intermetallic Sr₄Ag₃In (space group No. 25) by DFT-r2SCAN => shortest Ag–Ag bond length 2.91 Å, first-neighbor distance r(Ag–In) 2.94 Å, first-neighbor distance r(Sr–Ag) 3.31 Å, first-neighbor distance r(Sr–In) 3.41 Å